GeY₂Sb₂Te₇ [#156] by rVV10 (remark: doubtful: it includes the strain energy of another functional's geometry) → formation energy from the elements -0.62 eV/atom
Ca₆AgIn [#187] by MACE-MPA-0 (machine-learned potential) → formation energy from the elements -0.15 eV/atom
Sr2HfZrO6 [Fm-3m] by DFT (PBE) → formation energy from the elements -3.27 eV/atom
In₆P₅N [#157] by r2SCAN meta-GGA → formation energy from the elements -0.28 eV/atom
MnSiS₃, two-dimensional structure by DFT (PBE) (remark: doubtful: it includes the strain energy of another functional's geometry) → formation energy from the elements -0.43 eV/atom
Li8SrCdB4O12 [P2/m] by SCAN (remark: doubtful: it includes the strain energy of another functional's geometry) → formation energy from the elements -2.50 eV/atom
Hf₃Zr₂N₅ [#71] by DFT (PBE) → formation energy from the elements -1.74 eV/atom
CdHgS₂ [#156], P3m1 order with 17% unlike pairs by TPSS (remark: doubtful: it includes the strain energy of another functional's geometry) → formation energy from the elements -0.34 eV/atom
Li₂SO₄ [#63] by DFT (PBE) (remark: doubtful: it includes the strain energy of another functional's geometry) → formation energy from the elements -1.86 eV/atom; vs lab value: Li2SO4 (β, P21/c): formation enthalpy = -343.33 kcal/mol
hexagonal WSi₂ [#180] by DFT (PBEsol) (remark: doubtful: it includes the strain energy of another functional's geometry) → formation energy from the elements -0.38 eV/atom; vs lab value: WSi2 (MoSi2-type, C11b, I4/mmm): formation enthalpy = -92 kJ/mol (298 K)
TaMo [#221] by DFT (PBEsol) → formation energy from the elements -0.19 eV/atom
InGaO₃ [#12] by DFT (PBE) (remark: doubtful: it includes the strain energy of another functional's geometry) → formation energy from the elements -1.55 eV/atom
Ge2Ga2O5 [P-3m1] by r2SCAN meta-GGA (remark: doubtful: it includes the strain energy of another functional's geometry) → formation energy from the elements -1.21 eV/atom
Ba4CoNbO8 [Cmmm] by PBE+U → formation energy from the elements -2.87 eV/atom
WNb₂ [#164] by PET-OMat-S (machine-learned potential) → formation energy from the elements -0.02 eV/atom
NaV₁₁O₁₇ [#8] by PBE+U → formation energy from the elements -2.43 eV/atom
VW₂CN₂ [#156] by SCAN (remark: doubtful: it includes the strain energy of another functional's geometry) → formation energy from the elements -0.49 eV/atom
ZnCuIn₄O₈ [#216] by PBE+D3(BJ) (remark: doubtful: it includes the strain energy of another functional's geometry) → formation energy from the elements -1.38 eV/atom
TiZn₂ [#227] by DFT (PBEsol) → formation energy from the elements -0.22 eV/atom
NbTaSi [#46] by optB88-vdW (remark: doubtful: it includes the strain energy of another functional's geometry) → formation energy from the elements -0.47 eV/atom
Ga8TeSe7 [P3m1] by PET-OMat-S+D3(BJ) (machine-learned potential) → formation energy from the elements -0.51 eV/atom
YNi2CAs [Cmcm] by DFT (PBE) → formation energy from the elements -0.43 eV/atom
In₃P₂Sb [#20] by PET-OMAD-S (machine-learned potential) → formation energy from the elements -0.13 eV/atom
TaCu₂ [#227] by DFT (PBE) → formation energy from the elements 0.15 eV/atom